Calculated properties

- ScGa₃Zn₂O₈ (space group R3̄m, no. 166): DFT (PBEsol) C13 111.9 GPa, C33 308.1 GPa, C44 66.90 GPa, Voigt-Reuss-Hill Poisson ratio ν_VRH 0.313, longitudinal acoustic velocity (polycrystalline average) 6.998 km s⁻¹, transverse wave speed c_T in a polycrystalline solid 3.653 km s⁻¹